| compound | space group | system | theory | remark | net μ_spin per cell [Bohr magnetons] | maximum site-projected spin moment [Bohr magnetons] |
|---|---|---|---|---|---|---|
| spinel CdCr2S4 | - | neutral S monovacancy (VS), 28-atom simulation cell | DFT (PBE) | - | 24 | 2.753 |
| ordered Mg0.5Cd0.5S0.5Se0.5 | No. 156 | Cu substituting for Mg (CuMg), substitution level 1/9 | r2SCAN meta-GGA | - | 1 | 0.371 |
| cubic SrF2 | No. 225 | S substituting for F (SF), substitution level 1/16 | DFT (PBEsol) | - | 1 | 0.607 |
| Ge2As2Te5 | No. 164 | B substituting for Ge (BGe), substitution level 1/8 | DFT (PBEsol) | doubtful: the moment doesn't fit the electron count, so bands are partly filled on this k-mesh | 0.560 | 0.032 |
| ScAlN2 | P3m1 | neutral Sc interstitial, 36-atom cell | DFT-LDA | - | 0.926 | 0.143 |
| InSbSe2Te | - | Sn substituting for Sb (SnSb) in a sheet, dopant: Sn, 25% | DFT-LDA | doubtful | 0.000 | 0.000 |
| ordered Mg0.5Zn0.5SnO3 | No. 146 | In substituting for Sn (InSn) (site 2 of 2), substitution level 1/8 | DFT (PBE) | - | 1 | 0.071 |
| BCT-ZnO | - | N substituting for O (NO), substitution level 1/16 | r2SCAN meta-GGA | - | 1 | 0.362 |
| Sc6InN7 | Immm | neutral Sc vacancy (site 1 of 3), 28-atom cell | revPBE | doubtful: the moment doesn't fit the electron count, so bands are partly filled on this k-mesh | 1.387 | 0.224 |
| MgZn2O3 | No. 186 | Ni substituting for Zn (NiZn) (site 1 of 2), substitution level 1/12 | DFT (PBEsol) | - | 2.04 | 1.528 |
| ordered Sc0.5In0.25Ga0.25N | No. 11 | Cd substituting for Ga (CdGa), substitution level 1/4 | r2SCAN meta-GGA | - | 1 | 0.169 |
| Mg2HgS2Se | No. 156 | Bi substituting for Se (BiSe), substitution level 1/4 | PBEsol+D3 | doubtful: the moment doesn't fit the electron count, so bands are partly filled on this k-mesh | 0.540 | 0.093 |
| ordered YSc0.5In1.5N3 | No. 5 | C substituting for N (CN) (site 3 of 3), dopant: C, 5.56% | WC | doubtful | 0.172 | 0.101 |
| ordered In0.5Ga0.5P0.25As0.75 | No. 160 | neutral As monovacancy (VAs) (next to 4 Ga), 32-atom simulation cell | PBEsol+D3(BJ) | doubtful | 0.001 | 0.000 |
| Si2GeN4 | P21/m | Se substituting for N (site 3 of 4), 1 in 16 | PBE+D3(BJ) | - | 0.999 | 0.365 |
| InGa4AlN6 | No. 8 | C substituting for N (CN) (site 3 of 4), substitution level 1/18 | r2SCAN meta-GGA | - | 1 | 0.288 |